Simulation summary

w-ZnO containing uncompensated V_O at 6.25% of the O sites, stress-free, Zn48O45 cell by r²SCAN (remark: the same calculation in r2SCAN+rVV10 missed its lab check) → high-frequency dielectric constant perpendicular to the c axis 4.54, ε_zz^∞ (z ∥ c) 4.63
amorphous In-Ga-Zn-O (In:Ga:Zn = 1:3:2), Ga atom (neighbours O at 1.83, 1.83 and 1.84 Å; H at 1.68 Å; nearest metal Ga at 2.93 Å; 1.68 Å from the defect) at an O vacancy holding one H (charge -1; as H on metal; the missing O was bonded to 1 In and 2 Ga; nearest metals Ga at 1.8 Å, Ga at 2.0 Å, Ga at 2.8 Å, In at 3.0 Å and Zn at 3.3 Å) by HSE06 ΔSCF on r2SCAN geometries (remark: not checked against measurements; a learned potential made the glass; metals trap two of the electrons, and in HSE06 such forms are almost never as stable as charge +1; includes a lasting rearrangement of the glass; without the cell's charged background, about 0.2 eV higher per unit of positive charge) → Ga 2p XPS binding energy shift vs. the mean over Ga atoms in the defect-free film 0.11 eV
gaseous InMeBr, name: bromo(methyl)indium by ωB97M-V//ωB97X-D3(BJ) → energy of the relaxed cation relative to the cation at the neutral geometry -1.07 eV, anion energy change on optimisation from the neutral molecule's geometry -0.44 eV
bare Mo(110), tetrakis(dimethylamido)hafnium adsorbed, 1.12 nm² cell by transition-state theory on optB88-vdW//r2SCAN+rVV10 (remark: not checked against measurements) → Arrhenius activation energy of molecular desorption at 250 °C 3.24 eV, log10 of the rate coefficient for molecular desorption in s⁻¹ at 150 °C -15.4, log10 of the rate coefficient for molecular desorption in s⁻¹ at 250 °C -8.0, log10 of the rate coefficient for molecular desorption in s⁻¹ at 350 °C -3.0, log10 of the rate coefficient for molecular desorption in s⁻¹ at 450 °C 0.5
aqueous conversion of [ZrF3(OH)(H2O)4] (dodecahedral, singlet) to [ZrF3(OH)(H2O)2] (octahedral, singlet), balanced by liquid water by LC-ωPBE-D3(BJ)/SMD//B3LYP-D4 with no outer waters (remark: not checked against measurements) → standard Gibbs free energy change at 25 °C -41.7 kJ mol⁻¹
fragmentation of a free YF molecule into atomic yttrium and the F⁻ anion upon electron capture by PBE0-D3(BJ)//ωB97X-D3(BJ) (remark: not checked against measurements; an atom's spin-orbit lowering may be too small) → thermodynamic energy threshold E_thr at 0 K 3.47 eV
DMAC (AlMe2Cl) on bare RuAl(110), coverage 1.00 per nm², intact by r2SCAN+rVV10 (remark: this method missed its lab check; at best metastable, as a reacted form is lower in r2SCAN+rVV10) → adsorption energy referenced to ½ [Me2AlCl]2 -1.50 eV
the gas-phase dissociation Si(NH2)(NMe2) → Si(NMe2) + NH2 by CCSD(T)//ωB97X-D3(BJ) (remark: not checked against measurements) → ΔE_diss(0 K) 4.18 eV
clean RuO2(110), reaction SiMe3(NMe2) → SiMe3* + NMe2* (dissociative adsorption), 1.18 nm² cell by r2SCAN+rVV10 (remark: r2SCAN+rVV10's magnetism here may be an artefact) → TS bond length of the Si–N bond that is cleaved 2.08 angstrom, lower bound on the size of the imaginary frequency along the reaction coordinate at the TS 41 cm-1
gas-phase electron-impact dissociative ionization e + ZrF(NH2) → ZrF⁺ + NH2 + 2e by B2GP-PLYP-D3(BJ)//ωB97X-D3(BJ) (remark: not checked against measurements; a ground state's spin is unsure) → thermodynamic energy threshold E_thr at 0 K 11.00 eV
2H-WSe2 (P63/mmc) with Ta on 12.5% of the W sites (2.0×10²¹ cm⁻³), bulk layered crystal, periodic array of neutral dopants, at the undoped r2SCAN+rVV10 lattice, no spin-orbit coupling by r2SCAN on r2SCAN+rVV10 geometries (remark: not checked against measurements) → Fermi level penetration into the valence band (rigid bands of the pure host, same hole density) 0.456 eV, Fermi-level density of states N(E_F) for the same number of holes in rigid host bands 1.2e+22 per eV per cm³
ferroelectric lithium metatantalate [#161], W_Ta by G0W0 from r2SCAN + r2SCAN relaxation energies (remark: spin-orbit coupling matters here, and is left out; less sure for a partly filled d or f shell; the host's gap is unsure; not converged with the cell's size; not checked against measurements) → ε(+/0) − E_v 4.40 eV
organosilicate glass (SiCOH) with two methyl groups to three Si (modelled as Si27C18O45H54), reaction Si-CH3 + H2O → Si-OH + CH4 of one molecule with one Si-CH3 bond, at one 1.84 Å bond picked as typical, with the attacked Si bonded to 3 O and 1 C, and the leaving C to 3 H and 1 Si at angles of 109°, 110° and 113° to the bond by r2SCAN+rVV10 (remark: the glass is a bond-switching model) → ZPE correction to the energy of the unreacted molecule next to the bond (relative to the free gas and bare glass) 0.09 eV, ZPE correction to the barrier measured from the separated reactants (free gas and empty glass) -0.03 eV, ΔE_ZPE for the reaction of the free gas with the empty glass, with the by-product removed to the gas phase 0.02 eV
free pair of neutral magnesium and lanthanum atoms, lowest electronic state found, relative to the separate atoms by scalar-relativistic CCSD(T) (remark: not checked against measurements) → interaction energy at a separation of 2 Å 4.953 eV, interaction energy at a separation of 2.2 Å 2.692 eV, interaction energy at a separation of 2.6 Å 0.569 eV, interaction energy at a separation of 2.8 Å 0.182 eV
Ni(Me-amd) adsorbed on Al/Ni-terminated NiAl(110) precovered with 5.3 Al(CH3) per nm², 0.94 nm² cell, Me-amd: N,N'-dimethylacetamidinate by rev-vdW-DF2 (remark: this method missed its lab check on clean surfaces; an adsorbed state may be short-lived) → formation energy w.r.t. Ni(s) + CH4(g) + NH3(g) + H2(g) 4.24 eV, adsorption energy difference from the bare surface (positive if weaker) 0.33 eV
clean Cu(111) surface, C atom (bonded to 3 H and C) of intact adsorbed EtOH, coverage 1.14 per nm² by r2SCAN ΔSCF on r2SCAN+rVV10 geometries (remark: the hole is probably overscreened in this small cell) → C 1s XPS peak position on a Fermi-referenced binding-energy scale calibrated with one measured line 285.12 eV
LuAuAl [#189], r2SCAN structure by PBEsol + Boltzmann transport with a constant mean free path (remark: the same calculation in r2SCAN missed its lab check; so anisotropic that a polycrystal's value can lie far from the mean) → apparent charge-carrier density from the modulus of the mean Hall constant at 295 K 1.36 ×10²² cm⁻³, ratio of Hall mobility to mean free path (in nm) at 295 K 2.78 cm²/(V s)
SiH3OC(CH3)(CHC(CH3)(O)) adsorbed on Sc/Si-terminated ScSi(010) (axes c < a < b) by RPBE//rev-vdW-DF2 (remark: the same calculation in rev-vdW-DF2 missed its lab check on binding energies; the program warned about an electronic state; a lower, chelated state may have been missed) → free energy of adsorption with harmonic vibrational contributions at 200 °C and 10 Pa -0.23 eV, free energy of adsorption with harmonic vibrational contributions at 300 °C and 10 Pa 0.10 eV, free energy of adsorption with harmonic vibrational contributions at 400 °C and 10 Pa 0.42 eV
hydroxylated α-cristobalite SiO2(101) (single silanols, 4.9 OH/nm²), surface O atom (bonded to H and Si, and to Hf of the adsorbate; level with the adsorbate-free surface's top heavy atom) beside the adsorbed product of the step O-Hf(NEtMe)3* + H2O2 → O-Hf(NEtMe)2(OOH)* + HNEtMe (earlier: Hf(NEtMe)4 binds at O-H and loses NEtMe as HNEtMe), coverage 0.61 per nm² by r2SCAN on r2SCAN+rVV10 geometries (remark: the product may have lower forms) → Bader charge on O in the ground state -1.47 e, O Bader charge (core-hole state, incl. hole charge) -0.87 e
the gas-phase oxidative addition PtCl2(CO)2 + CH3OH → PtH(CH3O)Cl2(CO)2 by ωB97X-D3(BJ) → Pt Hirshfeld charge (first reactant) 0.33 e, d(O–H) of the reacting bond in the second reactant 0.96 angstrom, O-H Mayer BO (reacting bond, reactant 2) 0.98, Hirshfeld charge of the oxygen atom in the second reactant -0.26 e
fluorinated β-Ga2O3(010), θ(F) = 11.6 nm⁻², reaction Ga* + F* + H2(g) → GaH* + HF(g) at a top Ga atom (originally bonded to 3 F and 2 O), 1.37 nm² cell by r2SCAN+rVV10 (remark: not checked against measurements; a state may be metastable; the surface is metastable, as it has a lower form) → reaction energy of ligand uptake 0.90 eV
amorphous Si2N2O with 1.7 NH2, 3.4 OH and 3.4 NH per nm², reaction O-H* + Si3H8 → O-SiH(SiH3)2* + H2, 1.18 nm² cell by optB88-vdW//r2SCAN+rVV10 (remark: not checked against measurements; its edge-sharing tetrahedra may be unusually reactive; one patch of a glass that a learned potential made; the slab has a lower form) → adsorbed-product state energy with respect to the isolated reactants -1.18 eV, reaction energy from the separated reactants to the separated products -1.21 eV
Al2Y [#227], V_Al–V_Y complex by GGA-PBEsol (remark: not checked against measurements) → complex binding energy for Al vacancy and Y vacancy (positive if bound) 0.25 eV
reaction Al(CH3CH(CH2)CH3)3Br* + TiBr3* → Al(CH3CH(CH2)CH3)2Br* + Ti(CH3CH(CH2)CH3)Br3* on Al-terminated γ-TiAl(110) by r2SCAN+rVV10//rev-vdW-DF2 (remark: this method puts whole depositions too far uphill; the energy of spin polarization is rev-vdW-DF2's; the slab's lower magnetic state isn't used) → ΔE_rxn (species adsorbed separately) -0.69 eV